| Compound | System | Functional | Remark | Result |
|---|---|---|---|---|
| Ru(0001) clean surface | reaction ZnEt2 → ZnEt* + Et* (dissociative adsorption), surface supercell of 1.01 nm² | RPBE//r2SCAN+rVV10 | not checked against measurements | energy of the product relative to the separated reactants -0.80 eV; reaction energy for the lowest-energy site found, from separated reactants to product -1.01 eV |
| dissociation of adsorbed SiH₂OC(CH₃)(CHC(CH₃)(O)) into adsorbed SiHOC(CH₃)(CHC(CH₃)(O)) and an adsorbed H atom on the (321) surface of Mo | - | r2SCAN+rVV10//rev-vdW-DF2 | not checked against measurements | energy change of the surface reaction, each species adsorbed on its own -0.53 eV |
| amorphous Al2O3 with 7.2 OH per nm² | reaction imidazole → N2C3H3* + H* (by N-H scission), 1.11 nm² cell | optB88-vdW//r2SCAN+rVV10 | not checked against measurements; one patch of a glass that a learned potential made; the product is barely a minimum; the slab has a lower form | energy of the adsorbed products relative to the separated reactants 0.26 eV |
| the reaction SiCl3CH3* → CH3* + SiCl3* on Si-terminated C54-TiSi2(111) | - | optB88-vdW//rev-vdW-DF2 | not checked against measurements | energy change of the surface reaction, each species adsorbed on its own -0.09 eV |
| clean W(110) surface | reaction Ta(NtBu)(NMe2)3 → Ta(NtBu)(NMe2)2* + NMe2* (Ta(NtBu)(NMe2)3 = (tert-butylimido)tris(dimethylamido)tantalum), supercell area of 1.13 nm² | rev-vdW-DF2//r2SCAN+rVV10 | not checked against measurements | energy of the adsorbed products relative to the separated reactants -4.29 eV |
| methylated amorphous SiO2 (a model of SiOCH), with 2.8 Si-CH3 and 1.4 OH per nm² | reaction O-H* + HfCp2Cl2 → O-Hf(C5H5)Cl2* + CpH (HfCp2Cl2 = dichlorobis(cyclopentadienyl)hafnium), 1.45 nm² cell | HSE06-D3(BJ)//r2SCAN+rVV10 | not checked against measurements; one patch of a glass that a learned potential made; the slab may have a lower form | energy of the adsorbed products relative to the separated reactants -1.01 eV; net reaction energy with reactants and products at infinite separation -0.58 eV; ΔE_r for non-interacting reactants going to non-interacting products, with the surface annealed -0.71 eV; by-product desorption energy 0.43 eV |
| H–Si(110) (every top-layer Si singly H-terminated) | reaction aniline → NHPh* + H* (by N-H scission, opening one of the surface's Si-Si bonds), supercell area of 1.25 nm² | rev-vdW-DF2//r2SCAN+rVV10 | not checked against measurements | energy of the adsorbed products relative to the separated reactants -0.07 eV |
| reaction Rh(C2H4)(Cp)* → Rh(Cp)* + C2H4* on Rh(211) | - | RPBE//rev-vdW-DF2 | this method puts whole depositions too far uphill | energy change of the surface reaction, each species adsorbed on its own -0.93 eV |
| O-transfer step from adsorbed OSiO to the Ir(111) surface, OSiO* → SiO* + O* | - | optB88-vdW//rev-vdW-DF2 | not checked against measurements | energy change of the surface reaction, each species adsorbed on its own 0.23 eV |
| a-Si₃N₄ with an areal density of 4.3 per nm² for NH₂ and 4.3 per nm² for NH | reaction N-H* + Mo(NtBu)2(NMe2)2 → N-Mo(NtBu)2(NMe2)* + HNMe2 (Mo(NtBu)2(NMe2)2 = bis(tert-butylimido)bis(dimethylamido)molybdenum), supercell area of 2.33 nm² | r2SCAN+rVV10 | not checked against measurements; its edge-sharing tetrahedra may be unusually reactive; one patch of a glass that a learned potential made; the gaseous product is hardly bound there; the slab has a lower form | energy of the adsorbed products relative to the separated reactants -0.70 eV |
| H-transfer step from adsorbed CH₂NH to the Co(0001) surface, CH₂NH* → CHNH* + H* | - | RPBE//rev-vdW-DF2 | not checked against measurements | energy change of the surface reaction, each species adsorbed on its own -0.19 eV |
| the reaction Al(CH3)2Cl* → Al(CH3)Cl* + CH3* on Al-terminated RuAl(100) | - | RPBE//rev-vdW-DF2 | this method puts whole depositions too far uphill | energy change of the surface reaction, each species adsorbed on its own 0.23 eV |
| Al(N(CH₃)₂)(CH₃)(ad) → Al(CH₃)(ad) + N(CH₃)₂(ad) on γ-TiAl(110) (Al termination) | - | r2SCAN+rVV10//rev-vdW-DF2 | this method puts whole depositions too far uphill; the slab's lower magnetic state isn't used | energy change of the surface reaction, each species adsorbed on its own 0.23 eV |
| CCHCC(ads) → CHC(ads) + C2(ads) on mixed-terminated (Al/Co) CoAl(110) | - | rev-vdW-DF2 | not checked against measurements; the program warned about an electronic state | energy change of the surface reaction, each species adsorbed on its own 0.45 eV |
| Ti(CH₂)Cl₃(ads) → TiCl₃(ads) + CH₂(ads) on mixed-terminated (N/Ti) TiN(100) | - | RPBE//rev-vdW-DF2 | this method puts whole depositions too far uphill | energy change of the surface reaction, each species adsorbed on its own 1.53 eV |